Simulation summary

Calculations on Cu2ScSb2O4Se2 (space group I4/mmm) with r2SCAN+rVV10 yield a Sb 5p PDOS per atom integrated over occupied states of 1.5, an occupied Sb 5p band center relative to the Fermi level of -5.43 eV, an O 2p PDOS per atom integrated over occupied states of 5.0, an occupied O 2p band center relative to the Fermi level of -5.07 eV, a Se 4p PDOS per atom integrated over occupied states of 4.8 and an occupied Se 4p band center relative to the Fermi level of -3.52 eV. Calculations on C4H8CuO6 (space group P-1) with r2SCAN+rVV10 yield a Cu 3d PDOS per atom integrated over occupied states of 9.2, a copper 3d band centre (filled states only, valence band top at zero) of -1.98 eV, a H 1s PDOS per atom integrated over occupied states of 0.5, a hydrogen 1s band centre (filled states only, valence band top at zero) of -5.83 eV, a C 2p PDOS per atom integrated over occupied states of 2.3 and a carbon 2p band centre (filled states only, valence band top at zero) of -5.30 eV. Calculations on La5Co2Au2 (space group P-1) with r²SCAN yield an Au 5d PDOS per atom integrated over occupied states of 9.5 and an occupied Au 5d band center relative to the Fermi level of -5.00 eV. Calculations on Ti4GeAsN2 (space group P-6m2) with r²SCAN yield an As 4s PDOS per atom integrated over occupied states of 1.6, an occupied As 4s band center relative to the Fermi level of -11.78 eV, an As 4p PDOS per atom integrated over occupied states of 3.6, an occupied As 4p band center relative to the Fermi level of -3.82 eV, a N 2p PDOS per atom integrated over occupied states of 4.1 and an occupied N 2p band center relative to the Fermi level of -5.60 eV. Calculations on Hf2AuZn16 (space group R3m) with r²SCAN yield a Hf 5d PDOS per atom integrated over occupied states of 3.9, an occupied Hf 5d band center relative to the Fermi level of -2.17 eV, an Au 5d PDOS per atom integrated over occupied states of 9.7, an occupied Au 5d band center relative to the Fermi level of -5.33 eV, a Zn 3d PDOS per atom integrated over occupied states of 10 and an occupied Zn 3d band center relative to the Fermi level of -8.00 eV. With r2SCAN+U, we obtain for BiNiNpO6 (space group P-31c) a Bi 6s PDOS per atom integrated over occupied states of 1.8, a bismuth 6s band centre (filled states only, valence band top at zero) of -8.36 eV, a Bi 6p PDOS per atom integrated over occupied states of 1.1, a bismuth 6p band centre (filled states only, valence band top at zero) of -4.37 eV, a Ni 3d PDOS per atom integrated over occupied states of 8.2 and a nickel 3d band centre (filled states only, valence band top at zero) of -3.10 eV. With r²SCAN, we obtain for La2Pd4AuGa3 (space group P-4m2) an Au 5d PDOS per atom integrated over occupied states of 9.6, an occupied Au 5d band center relative to the Fermi level of -4.73 eV, a Ga 4s PDOS per atom integrated over occupied states of 1.2, an occupied Ga 4s band center relative to the Fermi level of -6.52 eV, a Ga 4p PDOS per atom integrated over occupied states of 2.1 and an occupied Ga 4p band center relative to the Fermi level of -2.77 eV. With r2SCAN+rVV10, we obtain for C10H8FNO4 (space group P-1) a C 2p PDOS per atom integrated over occupied states of 2.6, a carbon 2p band centre (filled states only, valence band top at zero) of -5.74 eV, a H 1s PDOS per atom integrated over occupied states of 0.6, a hydrogen 1s band centre (filled states only, valence band top at zero) of -5.94 eV, an O 2p PDOS per atom integrated over occupied states of 4.3 and an oxygen 2p band centre (filled states only, valence band top at zero) of -4.70 eV. With r2SCAN+rVV10, we obtain for Na4YNp3Se8 (space group R-3m) an Y 4d PDOS per atom integrated over occupied states of 1.7, a Np 6d PDOS per atom integrated over occupied states of 2.0, a Np 5f PDOS per atom integrated over occupied states of 4.2, a neptunium 5f band centre (filled states only, valence band top at zero) of -0.69 eV, a Se 4p PDOS per atom integrated over occupied states of 4.8 and a selenium 4p band centre (filled states only, valence band top at zero) of -2.99 eV. With r²SCAN, we obtain for Ag2CdGeS4 (space group Pna21) a Ge 4p PDOS per atom integrated over occupied states of 2.2, a S 3p PDOS per atom integrated over occupied states of 4.8 and a sulfur 3p band centre (filled states only, valence band top at zero) of -2.87 eV. Calculations on CaNiTa2N4 (space group Cmcm) with r²SCAN yield a Ni 3d PDOS per atom integrated over occupied states of 8.6, an occupied Ni 3d band center relative to the Fermi level of -2.64 eV, a Ta 5d PDOS per atom integrated over occupied states of 3.0, an occupied Ta 5d band center relative to the Fermi level of -4.80 eV, a N 2p PDOS per atom integrated over occupied states of 4.3 and an occupied N 2p band center relative to the Fermi level of -4.78 eV. With r2SCAN+rVV10, we obtain for MnZn4Po5 (space group I-4) a Mn 3d PDOS per atom integrated over occupied states of 5.3, a manganese 3d band centre (filled states only, valence band top at zero) of -3.29 eV, a Zn 3d PDOS per atom integrated over occupied states of 10, a zinc 3d band centre (filled states only, valence band top at zero) of -7.02 eV, a Po 6p PDOS per atom integrated over occupied states of 5.0 and a polonium 6p band centre (filled states only, valence band top at zero) of -2.32 eV. With r²SCAN, we obtain for TiMnCu4Zn2 (space group P4/mmm) a Ti 3d PDOS per atom integrated over occupied states of 3.2, an occupied Ti 3d band center relative to the Fermi level of -1.90 eV, a Mn 3d PDOS per atom integrated over occupied states of 5.7, an occupied Mn 3d band center relative to the Fermi level of -3.13 eV, a Cu 3d PDOS per atom integrated over occupied states of 9.7 and an occupied Cu 3d band center relative to the Fermi level of -3.42 eV. Calculations on BaMgRu2Ge2 (space group P4mm) with r²SCAN yield a Ge 4p PDOS per atom integrated over occupied states of 3.1 and an occupied Ge 4p band center relative to the Fermi level of -3.00 eV. Calculations on Sr3Ir4Zn4 (space group I-43m) with r²SCAN yield an Ir 5d PDOS per atom integrated over occupied states of 8.5, an occupied Ir 5d band center relative to the Fermi level of -2.29 eV, a Zn 3d PDOS per atom integrated over occupied states of 10 and an occupied Zn 3d band center relative to the Fermi level of -6.96 eV. With r²SCAN, we obtain for YNiRuGa2 (space group I-4m2) a Ga 4s PDOS per atom integrated over occupied states of 1.1, an occupied Ga 4s band center relative to the Fermi level of -7.00 eV, a Ga 4p PDOS per atom integrated over occupied states of 2.4 and an occupied Ga 4p band center relative to the Fermi level of -2.84 eV.